- intermetallic YZr2Sn (Cmcm): r²SCAN equilibrium crystal shape (ECS) elongation 1.01, ECS flatness 1.72, percentage area of the main crystallographic form in the equilibrium habit 40 %, weighted surface energy γ̄ (Wulff shape) 1.20 J/m^2, E_f of a 5 nm nanoparticle -0.276 eV per atom, equilibrium crystal shape (ECS) sphericity Ψ 0.87
- Nd5Co2O12 (neodymium cobalt oxide) (C2/m): r²SCAN equilibrium crystal shape (ECS) elongation 1.1, ECS flatness 1.08, percentage area of the main crystallographic form in the equilibrium habit 48 %, weighted surface energy γ̄ (Wulff shape) 0.85 J/m^2, E_f of a 5 nm nanoparticle -2.671 eV per atom, equilibrium crystal shape (ECS) sphericity Ψ 0.86
- Ho3GeTe2 (Fddd): r2SCAN+rVV10 equilibrium crystal shape (ECS) elongation 1.01, ECS flatness 1.009, percentage area of the main crystallographic form in the equilibrium habit 66 %, weighted surface energy γ̄ (Wulff shape) 0.79 J/m^2, E_f of a 5 nm nanoparticle -1.309 eV per atom
- MnGe2 (manganese germanide) (I4/mcm): r²SCAN equilibrium crystal shape (ECS) elongation 1, ECS flatness 1.03, weighted surface energy γ̄ (Wulff shape) 0.89 J/m^2, E_f of a 5 nm nanoparticle 0.180 eV per atom
- KCrS2 (R-3m): r2SCAN+rVV10 equilibrium crystal shape (ECS) elongation 1.11, ECS flatness 1, percentage area of the main crystallographic form in the equilibrium habit 86 %, weighted surface energy γ̄ (Wulff shape) 0.57 J/m^2, E_f of a 5 nm nanoparticle -1.179 eV per atom, equilibrium crystal shape (ECS) sphericity Ψ 0.84
- Sc4ZrO (C2/c): r²SCAN equilibrium crystal shape (ECS) elongation 1.07, ECS flatness 1, percentage area of the main crystallographic form in the equilibrium habit 22 %, weighted surface energy γ̄ (Wulff shape) 1.356 J/m^2, E_f of a 5 nm nanoparticle -0.839 eV per atom, equilibrium crystal shape (ECS) sphericity Ψ 0.95
- intermetallic Li3Mg2Hg (Amm2): r2SCAN+rVV10 equilibrium crystal shape (ECS) elongation 1.06, ECS flatness 1.03, percentage area of the main crystallographic form in the equilibrium habit 18 %, weighted surface energy γ̄ (Wulff shape) 0.79 J/m^2, E_f of a 5 nm nanoparticle -0.079 eV per atom, equilibrium crystal shape (ECS) sphericity Ψ 0.96
- Sc7GeS5 (Cmcm): r²SCAN equilibrium crystal shape (ECS) elongation 1.19, ECS flatness 1.04, percentage area of the main crystallographic form in the equilibrium habit 57 %, weighted surface energy γ̄ (Wulff shape) 0.901 J/m^2, E_f of a 5 nm nanoparticle -1.664 eV per atom, equilibrium crystal shape (ECS) sphericity Ψ 0.88
- intermetallic MgNi12Al3 (P4/mmm): r²SCAN equilibrium crystal shape (ECS) elongation 1, ECS flatness 1.12, weighted surface energy γ̄ (Wulff shape) 2.077 J/m^2, E_f of a 5 nm nanoparticle -0.139 eV per atom, equilibrium crystal shape (ECS) sphericity Ψ 0.93
- LiInSi2O6 (C2/c): r²SCAN equilibrium crystal shape (ECS) elongation 1.45, ECS flatness 1.01, percentage area of the main crystallographic form in the equilibrium habit 55 %, weighted surface energy γ̄ (Wulff shape) 1.167 J/m^2, E_f of a 5 nm nanoparticle -2.544 eV per atom, equilibrium crystal shape (ECS) sphericity Ψ 0.88
- Ti2ZnO (titanium zinc oxide) (Cmcm): r²SCAN equilibrium crystal shape (ECS) elongation 1.02, ECS flatness 1.06, percentage area of the main crystallographic form in the equilibrium habit 35.8 %, weighted surface energy γ̄ (Wulff shape) 1.60 J/m^2, E_f of a 5 nm nanoparticle -1.307 eV per atom, equilibrium crystal shape (ECS) sphericity Ψ 0.93
- Ti3P-type Ta3Si: r²SCAN equilibrium crystal shape (ECS) elongation 1.07, ECS flatness 1, percentage area of the main crystallographic form in the equilibrium habit 33 %, weighted surface energy γ̄ (Wulff shape) 2.72 J/m^2, E_f of a 5 nm nanoparticle -0.126 eV per atom, equilibrium crystal shape (ECS) sphericity Ψ 0.96